Computed values

1. tetragonal YBiO$_2$I$_2$ in #99: rVV10 CBM effective mass 0.23 m_0
2. orthorhombic ordered Sn$_{0.125}$Ge$_{0.25}$Si$_{0.625}$ in #25: LAK calculated width of the largest electronic gap close to E$_F$ 0.815 eV, calculated occupied-unoccupied gap 0.815 eV
3. (110)-oriented tetragonal AuO surface in #88, d$_{slab}$ = 7.2 Å: MS0 (remark: doubtful: it includes the strain energy of another functional's geometry) γ$_{surf}$ 0.75 J/m2
4. tetragonal Y$_5$PtS$_4$ in #139, neutral yttrium vacancy defect (next to 1 Pt and 5 S), cell size N$_{atoms}$ = 30: HSE12s density of states within about 0.4 eV of the Fermi energy 0.393 states/eV per atom
5. triclinic NbSe$_2$Cl$_2$ in #2, nanosheet, number of layers: 1: r2SCAN+D3(BJ) energy of cleavage 0.27 J/m2
6. InGaS2 in C2/c: WC average volume per atom 23.0 Å³/atom
7. orthorhombic PbSbO$_2$I in #63: MS0 formation enthalpy -1.17 eV/atom
8. BaMg6AgAu3 in Amm2: GGA-PBEsol formation enthalpy -0.46 eV/atom
9. tetragonal Ca$_2$MgAg$_4$Al$_3$ in #115, substitutional titanium impurity at the calcium site, dopant: Ti, 12.5%: GGA-PBEsol (remark: doubtful: the result may have an error that comes from the set-up or the analysis) average of the 16 shortest interatomic distances from the doping site 3.239 angstrom
10. Ni2TeSe3 in C2/m: MACE-MPA-0 (machine-learned potential) (remark: doubtful: it includes the strain energy of another functional's geometry) formation enthalpy -0.26 eV/atom
11. VPtS2Se2 in C2/m, sheet, 2 layers: r2SCAN+D3(BJ) density of states within about 0.2 eV of the Fermi energy 0.282 states/eV per atom, spin polarization near E$_F$ 51.13 %, max. atomic spin moment m$_s$ 1.229 μB
12. tetragonal Ni$_3$Si in #139, neutral nickel vacancy defect (site 1 of 3), cell size N$_{atoms}$ = 32: r²SCAN mean outward relaxation of the nearest neighbours around the defect -0.041 angstrom, maximum host-atom displacement Δr$_{max}$ 0.140 angstrom
13. cubic Y$_6$In$_2$N in #225, substitutional germanium impurity at the indium site, 1/8 substitution: r²SCAN lattice parameter along the a axis 9.681 angstrom, average of the 12 shortest interatomic distances from the doping site 3.385 angstrom, relative change in volume per atom -1.051 %
14. orthorhombic Pt$_3$NiCu$_4$ in #38, neutral platinum vacancy defect (next to 5 Cu, 1 Ni and 6 Pt), cell size N$_{atoms}$ = 32: WC density of states within about 0.4 eV of the Fermi energy 0.961 states/eV per atom, spin polarization near E$_F$ -11.76 %, total spin magnetic moment of the cell 1.438 μB, max. atomic spin moment m$_s$ 0.389 μB
15. MoIr3 in P63/mmc: GGA-PBEsol density of states within about 0.4 eV of the Fermi energy 0.627 states/eV per atom
16. tetragonal IrRh$_6$Zn in #123, neutral zinc vacancy defect, cell size N$_{atoms}$ = 32: HSE density of states within about 0.4 eV of the Fermi energy 0.698 states/eV per atom
17. monoclinic Cd$_2$HgZn$_2$S$_5$ in #8: GGA-PBEsol (remark: without LO-TO splitting) highest optical phonon frequency at Γ 317 cm-1
18. Sr2PdPt3Sb4 in P-4m2, neutral Pd-on-Sb antisite (site 3 of 3), 30-atom cell: HSE density of states within about 0.4 eV of the Fermi energy 0.376 states/eV per atom
19. (100)-oriented tetragonal B$_5$N$_4$P surface in #82, d$_{slab}$ = 6.0 Å: r²SCAN ionization energy 5.39 eV
20. cubic ScVF$_6$ in #225, neutral vanadium on the scandium site, cell size N$_{atoms}$ = 32: HSE total spin magnetic moment of the cell 10 μB, max. atomic spin moment m$_s$ 1.888 μB
21. tetragonal Rb$_2$CdSnTe$_4$ in #121: rSCAN calculated band gap E$_g$ 1.23 eV
22. cubic ZrTa$_2$ in #227, neutral hydrogen at an interstitial site, Ta-rich case, periodic cell with 24 atoms: GGA-PBEsol E$_f$ -1.05 eV
23. orthorhombic MgSeO$_4$ in #62, substitutional bromine impurity at the oxygen site (site 3 of 3), 1/32 substitution: GGA-PBEsol total spin magnetic moment of the cell 1 μB, max. atomic spin moment m$_s$ 0.321 μB
24. (11$\bar{2}$0)-oriented rhombohedral SrTiF$_6$ surface in #166, d$_{slab}$ = 14.3 Å: SOGGA calculated band gap E$_g$ 4.58 eV